{"compound": "Hg3Se4Zn(100) surface", "space_group": "I-42m", "system": "t_film = 15.0 Å", "method": "GAM", "EA [eV]": 5.4}
{"compound": "Fr5AuBr4", "space_group": "I4/mmm", "system": "(100) surface, 7.8 Å film", "method": "PBEsol", "EA [eV]": 2.2}
{"compound": "BiNO4", "space_group": "Aem2", "system": "freestanding sheet, 2-layer-thick film", "method": "SG4", "EA [eV]": 5.2}
{"compound": "Ga3AlAs3Sb", "space_group": "R3m", "system": "(11-20) surface, 8.2 Å film", "method": "r2SCAN", "EA [eV]": 4.0}
{"compound": "Hf2PtNiSi2", "space_group": "R3m", "system": "(11-20) surface, 4.2 Å film", "method": "HSE12s", "EA [eV]": 3.5}
{"compound": "Na2CdSTe", "space_group": "P3m1", "system": "(11-20) surface, 4.6 Å film", "method": "r²SCAN+SOC", "EA [eV]": 2.1}
{"compound": "MgCd3S2Se2", "space_group": "R3m", "system": "(11-20) surface, 10.5 Å film", "method": "r²SCAN+D3(BJ)-ATM", "EA [eV]": 4.0}
{"compound": "Sr2RuCuO6", "space_group": "I4/m", "system": "(100) surface, 5.2 Å film", "method": "PBEsol", "EA [eV]": 4.7}